Simulation summary

| Compound | System | Method | Result |
|---|---|---|---|
| gaseous MoI | name: molybdenum monoiodide | ωB97X-D3(BJ) | Mo Hirshfeld charge 0.29 e; I Hirshfeld charge -0.29 e; Hirshfeld spin density on Mo 4.85; Hirshfeld spin density on I 0.15 |
| gaseous MoOF4⁺ | doublet, cation of: tetrafluorooxomolybdenum | ωB97X-D3(BJ) | Mo Hirshfeld charge 1.30 e; O Hirshfeld charge -0.12 e; lowest F Hirshfeld atomic charge -0.10 e; most positive Hirshfeld charge on a single F atom 0.13 e; Hirshfeld spin density on Mo 0.01; Hirshfeld spin density on O 0.00 |
| gaseous MoMeF2⁻ | quintet, anion of: difluoro(methyl)molybdenum | ωB97X-D3(BJ) | Mo Hirshfeld charge 0.28 e; Hirshfeld charge of the methyl ligand -0.38 e; Hirshfeld charge q(F) per atom -0.45 e; Hirshfeld spin density on Mo 3.66; Hirshfeld spin population on CH₃ 0.12; lowest Hirshfeld atomic spin density among the F atoms 0.10 |
| gaseous MoH2Cl3 | name: trichlorodihydridomolybdenum | ωB97X-D3(BJ) | Mo Hirshfeld charge 0.56 e; Hirshfeld charge q(H) per atom -0.02 e; lowest Cl Hirshfeld atomic charge -0.20 e; most positive Hirshfeld charge on a single Cl atom -0.15 e; Hirshfeld spin density on Mo 0.82; Hirshfeld spin population per H atom 0.01 |